Simulation summary

[PBEsol] Ba/F co-substituted anatase TiO2 with 1 Ba on the Ti sublattice and 2 F on the O sublattice per 16 f.u., lowest arrangement found, stress-free (remark: the same calculation in r2SCAN+rVV10 missed its lab check; the rutile cell is partly reconstructed; the rutile cell can't hold a distortion that may lower it; these methods wrongly put other TiO2 phases below rutile): energy difference ΔE relative to the rutile structure = -161.8 meV per formula unit
[PBEsol] α-PbO2-type TiO2 with 4 Ge for Ti in 8 formula units, one quasi-random cell, stress-free (remark: the same calculation in r2SCAN+rVV10 missed its lab check; these methods wrongly put other TiO2 phases below rutile; the α-PbO2-type cell's phonons weren't tested): energy difference ΔE relative to the rutile structure = 10.3 meV per formula unit
[HSE06 on r²SCAN+rVV10 geometries] brookite TiO2 with 2 Pb for Ti and 2 O vacancies in 8 formula units, lowest arrangement found, stress-free (remark: the same calculation in r2SCAN+rVV10 missed its lab check; the rutile cell is probably only metastable; the rutile cell is partly reconstructed; the brookite cell is probably only metastable; the brookite cell is partly reconstructed; these methods wrongly put other TiO2 phases below rutile; the brookite cell's phonons weren't tested): energy difference ΔE relative to the rutile structure = -161.7 meV per formula unit
[HSE06 on r²SCAN+rVV10 geometries] anatase TiO2 with 2 Mg for Ti and 2 O vacancies in 8 formula units, lowest arrangement found, stress-free (remark: the same calculation in r2SCAN+rVV10 missed its lab check; the rutile cell is probably only metastable; the anatase cell is probably only metastable; the anatase cell is partly reconstructed; these methods wrongly put other TiO2 phases below rutile): energy difference ΔE relative to the rutile structure = -259.9 meV per formula unit
[LDA] anatase TiO2:Sn (7 Sn_Ti per 8 f.u.), one quasi-random cell, stress-free (remark: the same calculation in r2SCAN+rVV10 missed its lab check; these methods wrongly put other TiO2 phases below rutile): energy difference ΔE relative to the rutile structure = 221.9 meV per formula unit
[LDA] Sr/F co-substituted anatase TiO2 with 1 Sr on the Ti sublattice and 2 F on the O sublattice per 16 f.u., lowest arrangement found, stress-free (remark: the same calculation in r2SCAN+rVV10 missed its lab check; the rutile cell can't hold a distortion that may lower it; these methods wrongly put other TiO2 phases below rutile): energy difference ΔE relative to the rutile structure = -86.4 meV per formula unit
[r²SCAN+rVV10] anatase TiO2:Ge (6 Ge_Ti per 8 f.u.), one quasi-random cell, stress-free (remark: this method missed its lab check; these methods wrongly put other TiO2 phases below rutile): energy difference ΔE relative to the rutile structure = 186.3 meV per formula unit
[PBEsol] anatase TiO2 with 2 Ga for Ti and 2 Ta for Ti in 8 formula units, lowest arrangement found, stress-free (remark: the same calculation in r2SCAN+rVV10 missed its lab check; these methods wrongly put other TiO2 phases below rutile): energy difference ΔE relative to the rutile structure = -29.7 meV per formula unit
[r²SCAN+rVV10] α-PbO2-type TiO2 with 1 Sc for Ti and 1 F for O in 16 formula units, lowest arrangement found, stress-free (remark: this method missed its lab check; these methods wrongly put other TiO2 phases below rutile; the α-PbO2-type cell's phonons weren't tested): energy difference ΔE relative to the rutile structure = -21.6 meV per formula unit
[HSE06 on r²SCAN+rVV10 geometries] anatase TiO2:Te (2 Te_Ti per 8 f.u.), one quasi-random cell, stress-free (remark: the same calculation in r2SCAN+rVV10 missed its lab check; these methods wrongly put other TiO2 phases below rutile): energy difference ΔE relative to the rutile structure = -166.5 meV per formula unit
[LDA] brookite TiO2 with 1 Ba for Ti and 1 O vacancy in 8 formula units, lowest arrangement found, stress-free (remark: the same calculation in r2SCAN+rVV10 missed its lab check; the rutile cell is partly reconstructed; the brookite cell is probably only metastable; the brookite cell is partly reconstructed; these methods wrongly put other TiO2 phases below rutile; the brookite cell's phonons weren't tested): energy difference ΔE relative to the rutile structure = -45.7 meV per formula unit
[PBEsol] brookite-phase TiO2 with 2 scandium substituted for titanium and 1 oxygen vacancy for every 8 formula units, lowest arrangement found, stress-free (remark: the same calculation in r2SCAN+rVV10 missed its lab check; these methods wrongly put other TiO2 phases below rutile; the brookite cell's phonons weren't tested): energy difference ΔE relative to the rutile structure = -31.3 meV per formula unit
[r²SCAN+rVV10] anatase polymorph of TiO2 with 1 O-site vacancy and substitution of 2 Ti by Dy per 16 formula units, lowest arrangement found, stress-free (remark: this method missed its lab check; the rutile cell is partly reconstructed; the rutile cell can't hold a distortion that may lower it; the anatase cell is probably only metastable; these methods wrongly put other TiO2 phases below rutile): energy difference ΔE relative to the rutile structure = 6.1 meV per formula unit
[r²SCAN+rVV10] α-PbO2-structured TiO2 with 1 Ti replaced by B and 1 O replaced by F in a cell of 8 formula units, lowest arrangement found, stress-free (remark: this method missed its lab check; these methods wrongly put other TiO2 phases below rutile; the α-PbO2-type cell's phonons weren't tested): energy difference ΔE relative to the rutile structure = 4.0 meV per formula unit
[r²SCAN+rVV10] Ti-site co-substituted α-PbO2-type TiO2 (2 Al + 2 Sb, 8-f.u. cell), lowest arrangement found, stress-free (remark: this method missed its lab check; these methods wrongly put other TiO2 phases below rutile; the α-PbO2-type cell's phonons weren't tested): energy difference ΔE relative to the rutile structure = 36.1 meV per formula unit
[PBEsol] anatase polymorph of TiO2 with 1 O-site vacancy and substitution of 1 Ti by Sr per 16 formula units, lowest arrangement found, stress-free (remark: the same calculation in r2SCAN+rVV10 missed its lab check; the rutile cell is partly reconstructed; the rutile cell can't hold a distortion that may lower it; these methods wrongly put other TiO2 phases below rutile): energy difference ΔE relative to the rutile structure = -77.2 meV per formula unit
[PBEsol] baddeleyite-type TiO2 with 2 Hf for Ti in 8 formula units, one quasi-random cell, stress-free (remark: not checked against measurements; these methods wrongly put other TiO2 phases below rutile; the baddeleyite-type cell's phonons weren't tested): energy difference ΔE relative to the rutile structure = -18.6 meV per formula unit
[LDA] anatase polymorph of TiO2 with 1 O-site vacancy and substitution of 2 Ti by Lu per 12 formula units, lowest arrangement found, stress-free (remark: the same calculation in r2SCAN+rVV10 missed its lab check; the rutile cell can't hold a distortion that may lower it; these methods wrongly put other TiO2 phases below rutile): energy difference ΔE relative to the rutile structure = -40.7 meV per formula unit
[PBEsol] anatase TiO2:Zr (2 Zr_Ti per 8 f.u.), one quasi-random cell, stress-free (remark: the same calculation in r2SCAN+rVV10 missed its lab check; these methods wrongly put other TiO2 phases below rutile): energy difference ΔE relative to the rutile structure = -68.3 meV per formula unit
[PBEsol] Ti-site co-substituted α-PbO2-type TiO2 (1 Al + 1 V, 8-f.u. cell), lowest arrangement found, stress-free (remark: the same calculation in r2SCAN+rVV10 missed its lab check; these methods wrongly put other TiO2 phases below rutile; the α-PbO2-type cell's phonons weren't tested): energy difference ΔE relative to the rutile structure = -24.3 meV per formula unit
[r²SCAN+rVV10] α-PbO2-type TiO2 with 3 Ce substituted for Ti per 8 formula units, one quasi-random cell, stress-free (remark: this method missed its lab check; the α-PbO2-type cell is partly reconstructed; these methods wrongly put other TiO2 phases below rutile; the α-PbO2-type cell's phonons weren't tested): energy difference ΔE relative to the rutile structure = -77.8 meV per formula unit
[PBEsol] α-PbO2-structured TiO2 with 2 Ti replaced by Ga and 2 O replaced by Cl in a cell of 8 formula units, lowest arrangement found, stress-free (remark: the same calculation in r2SCAN+rVV10 missed its lab check; the α-PbO2-type cell is partly reconstructed; these methods wrongly put other TiO2 phases below rutile; the α-PbO2-type cell's phonons weren't tested): energy difference ΔE relative to the rutile structure = 17.5 meV per formula unit
[r²SCAN+rVV10] brookite TiO2 with 1 Si for Ti in 8 formula units, stress-free (remark: this method missed its lab check; these methods wrongly put other TiO2 phases below rutile; the brookite cell's phonons weren't tested): energy difference ΔE relative to the rutile structure = -18.9 meV per formula unit
[PBEsol] anatase TiO2 with 4 interstitial H and 1 Ti vacancy in 16 formula units, lowest arrangement found, stress-free (remark: the same calculation in r2SCAN+rVV10 missed its lab check; these methods wrongly put other TiO2 phases below rutile): energy difference ΔE relative to the rutile structure = -58.7 meV per formula unit
[PBEsol] anatase polymorph of TiO2 with 1 O-site vacancy and substitution of 2 Ti by Er per 12 formula units, lowest arrangement found, stress-free (remark: the same calculation in r2SCAN+rVV10 missed its lab check; the rutile cell can't hold a distortion that may lower it; these methods wrongly put other TiO2 phases below rutile): energy difference ΔE relative to the rutile structure = -68.4 meV per formula unit
[PBEsol] anatase TiO2 co-doped with 1 La and 1 Ta on Ti sites per 16 formula units, lowest arrangement found, stress-free (remark: the same calculation in r2SCAN+rVV10 missed its lab check; the rutile cell is partly reconstructed; the rutile cell can't hold a distortion that may lower it; these methods wrongly put other TiO2 phases below rutile): energy difference ΔE relative to the rutile structure = -59.2 meV per formula unit
[HSE06 on r²SCAN+rVV10 geometries] anatase TiO2 co-doped with 1 Gd and 1 Ta on Ti sites per 8 formula units, lowest arrangement found, stress-free (remark: the same calculation in r2SCAN+rVV10 missed its lab check; these methods wrongly put other TiO2 phases below rutile): energy difference ΔE relative to the rutile structure = -115.8 meV per formula unit
[HSE06 on r²SCAN+rVV10 geometries] anatase TiO2:Sn (6 Sn_Ti per 8 f.u.), one quasi-random cell, stress-free (remark: the same calculation in r2SCAN+rVV10 missed its lab check; these methods wrongly put other TiO2 phases below rutile): energy difference ΔE relative to the rutile structure = 102.5 meV per formula unit
[PBEsol] Nd/F co-substituted anatase TiO2 with 1 Nd on the Ti sublattice and 1 F on the O sublattice per 8 f.u., lowest arrangement found, stress-free (remark: the same calculation in r2SCAN+rVV10 missed its lab check; the rutile cell is partly reconstructed; these methods wrongly put other TiO2 phases below rutile): energy difference ΔE relative to the rutile structure = -74.8 meV per formula unit
[PBEsol] α-PbO2-structured TiO2 with 1 Ti replaced by Sb and 1 O replaced by N in a cell of 8 formula units, lowest arrangement found, stress-free (remark: the same calculation in r2SCAN+rVV10 missed its lab check; these methods wrongly put other TiO2 phases below rutile; the α-PbO2-type cell's phonons weren't tested): energy difference ΔE relative to the rutile structure = -14.8 meV per formula unit
[HSE06 on r²SCAN+rVV10 geometries] Ti-site co-substituted α-PbO2-type TiO2 (4 Sc + 4 Sb, 8-f.u. cell), lowest arrangement found, stress-free (remark: the same calculation in r2SCAN+rVV10 missed its lab check; these methods wrongly put other TiO2 phases below rutile; the α-PbO2-type cell's phonons weren't tested): energy difference ΔE relative to the rutile structure = -7.8 meV per formula unit
[r²SCAN+rVV10] α-PbO2-type TiO2 with 4 Te for Ti in 8 formula units, one quasi-random cell, stress-free (remark: this method missed its lab check; functionals give different forms of the rutile cell; functionals give different forms of the α-PbO2-type cell; these methods wrongly put other TiO2 phases below rutile; the α-PbO2-type cell's phonons weren't tested): energy difference ΔE relative to the rutile structure = -113.7 meV per formula unit